First-principles data

| crystal | symmetry | method | result |
|---|---|---|---|
| YAg2ScO4 | P-3m1 | r2SCAN shifted to the HSE06 gap | real part of the refractive index at 589 nm with the electric field perpendicular to c 2.25; n (E ∥ c, λ = 589 nm) 2.14 |
| Na3NpS8Y3 | R-3m | r2SCAN shifted to the HSE06 gap | real part of the refractive index at 589 nm with the electric field perpendicular to c 2.28; n (E ∥ c, λ = 589 nm) 2.11 |
| CuSeO4·5H2O | P-1 | r2SCAN+rVV10 shifted to the HSE06 gap | n (λ = 589 nm, E at 17° to c) 1.56; refractive index for 589 nm light polarised at an angle of 18° to the a-axis 1.56; index of refraction at 589 nm along a principal axis tilted 29° from b 1.57 |
| Gd2MoO9Ra3 | P-3m1 | r2SCAN shifted to the HSE06 gap | real part of the refractive index at 589 nm with the electric field perpendicular to c 2.19; n (E ∥ c, λ = 589 nm) 2.20 |
| Li3Nd2SmTe6 | C2/m | r2SCAN+rVV10 shifted to the HSE06 gap | index of refraction at 589 nm for light polarized perpendicular to the ab-plane 3.12; real part of the refractive index for E ∥ b at 589 nm 3.35; refractive index n_a at 589 nm 3.35 |
| C6H9NO6 | Cc | r2SCAN+rVV10 shifted to the HSE06 gap | principal refractive index at 589 nm (axis close to the bc-plane normal) 1.59; n (λ = 589 nm, E at 7° to c) 1.60; real part of the refractive index for E ∥ b at 589 nm 1.66 |
| NaO4SrV | P21/c | r2SCAN shifted to the HSE06 gap | n (λ = 589 nm, E at 23° to c) 1.89; real part of the refractive index for E ∥ b at 589 nm 1.89; refractive index for 589 nm light polarised at an angle of 50° to the a-axis 1.90 |
| ZnMnS2 | R3m | r2SCAN shifted to the HSE06 gap | real part of the refractive index at 589 nm with the electric field perpendicular to c 2.43; n (E ∥ c, λ = 589 nm) 2.39 |
| melilite-type Be2Dy2GeO7 | - | r2SCAN shifted to the HSE06 gap | real part of the refractive index at 589 nm with the electric field perpendicular to c 1.86; n (E ∥ c, λ = 589 nm) 1.83 |
| F6NaNpRb2 | P-1 | r2SCAN shifted to the HSE06 gap | refractive index for 589 nm light polarised at an angle of 5° to the a-axis 1.49; index of refraction at 589 nm along a principal axis tilted 27° from b 1.49; n (λ = 589 nm, E at 44° to c) 1.53 |
| TlCdFeCl5 | C2/c | r2SCAN+U+rVV10 shifted to the HSE06 gap | refractive index for 589 nm light polarised at an angle of 32° to the a-axis 1.89; n (λ = 589 nm, E at 53° to c) 1.91; real part of the refractive index for E ∥ b at 589 nm 1.92 |
| Sb2TeSe2 | Pnma | r2SCAN shifted to the HSE06 gap + spin-orbit coupling | refractive index n_a at 589 nm 4.53; real part of the refractive index for E ∥ b at 589 nm 2.88; n (E ∥ c, λ = 589 nm) 4.61 |
| AgInI2 | C2/m | r2SCAN+rVV10 shifted to the HSE06 gap | n (λ = 589 nm, E at 13° to c) 2.59; real part of the refractive index for E ∥ b at 589 nm 2.70; refractive index for 589 nm light polarised at an angle of 17° to the a-axis 2.83 |
| PbBr3 | C2/m | r2SCAN+rVV10 shifted to the HSE06 gap | n (λ = 589 nm, E at 58° to c) 2.09; real part of the refractive index for E ∥ b at 589 nm 2.21; refractive index for 589 nm light polarised at an angle of 32° to the a-axis 3.42 |
| NaYW2O8 | I-4 | r2SCAN shifted to the HSE06 gap | real part of the refractive index at 589 nm with the electric field perpendicular to c 2.07; n (E ∥ c, λ = 589 nm) 2.01 |
| CeK2O12Te3 | R-3m | r2SCAN shifted to the HSE06 gap | real part of the refractive index at 589 nm with the electric field perpendicular to c 1.83; n (E ∥ c, λ = 589 nm) 1.90 |